Simulation summary

In-Ga-Zn-O glass (cation ratio In:Ga:Zn = 55:33:12) / r2SCAN with HSE06's shift (remark: a learned potential made the glass) / refractive index at 633 nm: 2.051
InZnHfSnOx glass (In:Zn:Hf:Sn = 55:29:8:8) / r2SCAN with HSE06's shift (remark: a learned potential made the glass) / refractive index at 633 nm: 2.099
Sn-doped ZnO glass (22 cation % Sn) / r2SCAN with HSE06's shift (remark: a learned potential made the glass) / refractive index at 633 nm: 2.091
SnZnGaOx glass (Sn:Zn:Ga = 39:39:22) / r2SCAN with HSE06's shift (remark: a learned potential made the glass) / refractive index at 633 nm: 2.039